Simulation summary

PBEsol predicts that GaBa<sub>3</sub>N<sub>3</sub> [P6<sub>3</sub>/m] (remark: without LO-TO splitting) has an ω<sub>max</sub>(Γ) of 565 1/cm.